With PBEsol, we obtain for K₂Ca₂IBr₅ (P1) a volume per atom of 36.6 Å3/atom.
With HSE06, we obtain for NaLiTa2S4 (P-3m1) a calculated E_g (direct) of 2.057 eV.
With HSE06, we obtain for Cu3TaS3Te (R3m) (+2.25% shear strain between [0001] and [1-100]) a calculated E_g (direct) of 3.065 eV, an energy difference ΔE with respect to the unstrained lattice of 1.046 meV atom⁻¹ and a shearing stress of 0.649 GPa.
With MACE-MPA-0 (machine-learned potential), we obtain for Sr₂Ca₂Ru₄SiGe₃ (I4mm) ((001) in-plane biaxial strain of +2.4%) (remark: without LO-TO splitting) a highest phonon wavenumber at q = 0 (without LO–TO splitting) of 318 cm-1.